Calculated properties

[r2SCAN-D4/SMD//B3LYP-D4] aqueous-phase Si–N bond breaking by HF in silicon nitride modeled by the Si(NH2)2(OH)-NHSiH3 cluster, 6 further explicit waters, etchant at 1 mol/L, associative path (remark: this method missed its lab check; probably overstates the barrier, as another protonated group would leave first; ωB97M-V's Si-N barriers are far below those from measured etch rates): maximum Gibbs energy rise from the reactants or any minimum to a later transition state at 25 °C = 38.3 kJ/mol, base-10 logarithm of the per-bond Eyring rate in s⁻¹ at 25 °C and an etchant concentration of 1 mol L⁻¹ = 6.1
[LC-ωPBE-D3(BJ)/SMD//B3LYP-D4] SiF3-CH2Cl cluster (modelling a low-k film, as deposited or after a plasma) undergoing H3O⁺-assisted hydrolysis of its Si-C bond in water, 3 further explicit waters, etchant at 1 mol/L, associative path (remark: this method missed its lab check; probably too high, as the hydronium must stay beside the bond): maximum Gibbs energy rise from the reactants or any minimum to a later transition state at 25 °C = 178.3 kJ/mol, base-10 logarithm of the per-bond Eyring rate in s⁻¹ at 25 °C and an etchant concentration of 1 mol L⁻¹ = -18.4
[ωB97M-V/C-PCM//B3LYP-D4] the aqueous cleavage of the Ga-N bond of Ga(NH2)2(NH3)-NHGa(NH2)2(NH3) (a cluster model of GaN) by H2O2 (keeping its O-O bond), 3 further explicit waters, etchant at 1 mol/L, a path on which the metal first binds the new group (remark: this method missed its lab check; the metal has fewer neighbors than in many solids, so may react far more easily than its film; the metal may hold too few waters; ωB97M-V's barriers on metals are below measured ones; forms with a further bridge, which can be much lower, were left out): maximum Gibbs energy rise from the reactants or any minimum to a later transition state at 25 °C = 38.7 kJ/mol, base-10 logarithm of the per-bond Eyring rate in s⁻¹ at 25 °C and an etchant concentration of 1 mol L⁻¹ = 6.0
[PBE0-D3(BJ)/SMD//B3LYP-D4] aqueous Si-Ge scission with HF2⁻ as the etching species (Si(GeH3)(OH)2-GeH3 cluster for SiGe), 2 further explicit waters, etchant at 1 mol/L, associative path (remark: this method missed its lab check; ωB97M-V's barriers for Ge and SiGe are far above those from measured etch rates): maximum Gibbs energy rise from the reactants or any minimum to a later transition state at 25 °C = 51.7 kJ/mol, base-10 logarithm of the per-bond Eyring rate in s⁻¹ at 25 °C and an etchant concentration of 1 mol L⁻¹ = 3.7